DFT results

* AuBiTe (P3m1): r²SCAN+rVV10 permittivity at 633 nm (ε1) -33, permittivity at 633 nm (ε2) 26